Computed values

## zirconium titanium nitride ZrTiN [Pmmn, #59]
DFT-r2SCAN results
intrinsic resistivity at 300 K: 41.0 μΩ·cm

## lanthanum magnesium aluminum sulfide La3MgAlS7 [P63, #173], free carriers (electrons)
HSE06 with spin–orbit coupling results
600 K Seebeck coefficient when doped to 1e+18 carriers per cubic centimeter: -602 μV/K
600 K Seebeck coefficient when doped to 1e+19 carriers per cubic centimeter: -405 μV/K
600 K Seebeck coefficient when doped to 1e+20 carriers per cubic centimeter: -212 μV/K
600 K Seebeck coefficient when doped to 1e+21 carriers per cubic centimeter: -54 μV/K

## K2MoO2S2 [C2/c, #15]
r²SCAN+rVV10 results
first moment of the normalized potassium partial phonon density of states: 119 1/cm
first moment of the normalized molybdenum partial phonon density of states: 258 1/cm
first moment of the normalized oxygen partial phonon density of states: 418 1/cm
first moment of the normalized sulfur partial phonon density of states: 221 1/cm

## Be2Ge2As3P [C2]
HSE06 with spin–orbit coupling results
thermoelectric power of the undoped crystal at 600 K with density-of-states scattering: 194 μV/K
thermoelectric power of the undoped crystal at 900 K with density-of-states scattering: 93 μV/K

## Tl2TeCl6 [Fm-3m], holes
HSE06 with spin–orbit coupling results
(S²σ/τ)_max at room temperature: 21 ×10¹⁰ W/(m K² s)
(S²σ/τ)_max at T = 600 K: 30 ×10¹⁰ W/(m K² s)
(S²σ/τ)_max at T = 900 K: 34 ×10¹⁰ W/(m K² s)

## ZnBeTe2 [P-4m2]
r²SCAN+rVV10 results
mean onsite force constant of the zinc atoms: 100 N/m
mean onsite force constant of the beryllium atoms: 92 N/m
mean onsite force constant of the tellurium atoms: 136 N/m

## YHSe [P-6m2, #187]
DFT-r2SCAN results
elastic modulus c11: 179 GPa
elastic modulus c12: 50.4 GPa
elastic modulus c13: 34.5 GPa
elastic modulus c33: 190 GPa
elastic modulus c44: 64.7 GPa

## barium strontium manganese sulfide BaSrMnS3 [Pnma, #62], at 600 kelvin
r²SCAN+rVV10 results
κL along a in a single 100 nm grain: 0.66 W m-1 K-1
lattice thermal conductivity along the b axis within a single 100 nm grain: 1.2 W m-1 K-1
lattice thermal conductivity κL of an individual 100 nm crystallite along the c axis: 0.67 W m-1 K-1

## K-Ga compound KGa3 [I-4m2, #119], at 600 kelvin
DFT-r2SCAN results
κ_lat (a axis): 0.73 W m-1 K-1
lattice thermal conductivity along the b axis: 0.73 W m-1 K-1
lattice thermal conductivity along the c axis: 0.78 W m-1 K-1

## Cd2SeS [P-4m2, #115]
r²SCAN with spin–orbit coupling results
intrinsic carrier concentration ni at T = 900 K: 1.8e+16 cm⁻³

## LiBaZr2F11 [I4/m], electrons
r²SCAN with spin–orbit coupling results
remark: The electrons are so heavy that they may hop rather than move in bands, which the calculation assumes
900 K Seebeck coefficient when doped to 1e+18 carriers per cubic centimeter: -891 μV/K
900 K Seebeck coefficient when doped to 1e+19 carriers per cubic centimeter: -692 μV/K
900 K Seebeck coefficient when doped to 1e+20 carriers per cubic centimeter: -494 μV/K
900 K Seebeck coefficient when doped to 1e+21 carriers per cubic centimeter: -298 μV/K

## yttrium scandium vanadium oxide YScV2O8 [I-4m2, #119]
DFT-r2SCAN results
maximum thickness-shear electromechanical coupling coefficient k²: 0.4 %
maximum effective transverse piezoelectric coefficient e31,f: 0.44 C m⁻²
maximum harvesting FOM (e31,f)²/(ε_0ε_r): 0.9 GPa